First-principles data

We ran DFT-r2SCAN on triclinic La4Y3ScO12 [P-1, triclinic] (remark: doubtful: it includes the strain energy of another functional's geometry) and found that its LaScO3–LaYO3 mixing energy (Pnma endmembers as reference) is 10.82 meV atom⁻¹.